First-principles data

H interstitial close to the Ge(001)/HfO2 interface, 0.2 Å into the amorphous HfO2 from interface 1, the upper (001) face of Ge against HfO2, bonded to 1 O at charge +1, bonded to 1 O at charge -1
functional: r²SCAN
remark: one site in one model; shallow levels aren't counted; includes a wider rearrangement of the stack
stable charge state throughout the Ge band gap: 1 e